Compound  Case  Functional  Si–Si(leaving group) distance [Å]  Absolute value of the imaginary frequency [1/cm]  Silicon–oxygen separation along the forming bond [Å]  Forming bond–leaving group bond angle [°]
the first transition state in the aqueous cleavage of the Si-Si bond of SiH2(SiH3)-SiH3 (a cluster model of silicon) by NH2O⁻  3 further explicit waters, etchant at 1 mol/L, associative path; at this point: Si-O forms  B3LYP-D4/C-PCM  2.341  44  2.406  79